{"formula": "S1 Te1 Y2", "sg": "R-3m", "xc": "DFT (PBEsol)", "formation energy [eV per atom]": -1.79}
{"formula": "Mg2Cu2Ga3", "sg": "C2/m", "xc": "DFT (PBEsol)", "calculated band gap [eV]": 0.00}